First-principles data

Task: estimate the rev-vdW-DF2 result for WSe2 [C2/m, No. 12].
Answer: net magnetization 0.0 μB per atom

Q: What does r2SCAN+D4 give for CuHgSBr [Pmc21]?
A: The net magnetization is 0.0 μB per atom.

Q: What does r2SCAN give for PbAu2P2 [Cmcm, No. 63]?
A: The net magnetization is 0.0 μB per atom.

Q: What does r2SCAN+rVV10 give for Bi2CsClF6 [Cmcm, No. 63]?
A: The net magnetization is 0.0 μB per atom.

Q: What does r2SCAN+rVV10 give for CaSiN2 [Pna21, No. 33]?
A: The net magnetization is 0.0 μB per atom.

Q: What does r2SCAN+rVV10 give for Zn2P2S6 [C2/m]?
A: The net magnetization is 0.0 μB per atom.

Task: estimate the r2SCAN result for GaIr2Li [Fm-3m, No. 225].
Answer: net magnetization 0.0 μB per atom

Q: What does r2SCAN+rVV10 give for Ba2SrHg2 [P4/mbm]?
A: The net magnetization is 0.1 μB per atom.

Q: What does LAK give for ZnNaP [P63/mmc, No. 194]?
A: The net magnetization is 0.0 μB per atom.

Task: estimate the r2SCAN result for RhAsTe [P213, No. 198].
Answer: net magnetization 0.0 μB per atom

Task: estimate the r2SCAN result for CuMn2Li4As3 [P63/mmc, No. 194].
Answer: net magnetization 0.0 μB per atom

Q: What does r2SCAN give for Zn7Li [Fm-3m, No. 225]?
A: The net magnetization is 0.0 μB per atom.

Task: estimate the r2SCAN+rVV10 result for AgK3O [Pm-3m, No. 221].
Answer: net magnetization 0.0 μB per atom

Q: What does r2SCAN+rVV10 give for LiCd2InTe4 [I-42m]?
A: The net magnetization is 0.0 μB per atom.

Q: What does vdW-DF3-opt2 give for LuSeS2 [Cmcm, No. 63]?
A: The net magnetization is 0.0 μB per atom.

Q: What does r2SCAN+rVV10 give for ZnTl2Cl4 [P21/c, No. 14]?
A: The net magnetization is 0.0 μB per atom.